[DD-PBE0 on HSE06 geometries] 3C-SiC (F-43m), P on Si's site next to a vacancy of Si, 3C polytype, charge -1, spin 1, about Cs symmetry, nucleus: P with 4 C at 1.70 to 1.85 Å, part of the defect, 3.71 Å from the atom with the most spin: atomic spin population (Voronoi partitioning) = -0.001 electrons
[DD-PBE0 on HSE06 geometries] monoclinic HfO2 (P21/c), Nb on Hf's site next to a vacancy of O, charge -2, spin 1/2, on the O site with 4 Hf at a mean 2.20 Å, about C1 symmetry, nucleus: Hf with 6 O at 2.01 to 2.31 Å, 3.1 Å from the atom with the most spin: atomic spin population (Voronoi partitioning) = -0.024 electrons
[DD-PBE0 on HSE06 geometries] elemental silicon-I, substitutional antimony dopant next to a substitutional tellurium dopant, charge 0, spin 1/2, about C3v symmetry, nucleus: Si with 4 Si at 2.36 Å, 4.46 Å from the atom with the most spin, mean of 3 alike (remark: the cell is far too small for this state): atomic spin population (Voronoi partitioning) = 0.003 electrons
[r2SCAN on HSE06 geometries] ordered Hf0.5Zr0.5O2 (Pc), substitutional tungsten on the hafnium site next to interstitial hydrogen, polar orthorhombic phase, Hf and Zr in alternate (001) planes, charge -2, spin 1/2, about C1 symmetry, nucleus: Zr with 7 O at 2.05 to 2.22 Å, 3.44 Å from the atom with the most spin: atomic spin population (Voronoi partitioning) = 0.005 electrons
[r2SCAN on HSE06 geometries] diamond-cubic Ge (Fd-3m), S on Ge's site next to a vacancy of Ge, at the measured lattice, charge +1, spin 1/2, about Cs symmetry, nucleus: Ge with 3 Ge at 2.46 to 2.48 Å, with the most spin (remark: probably depends on the cell's size; sensitive to the k-mesh): atomic spin population (Voronoi partitioning) = 0.293 electrons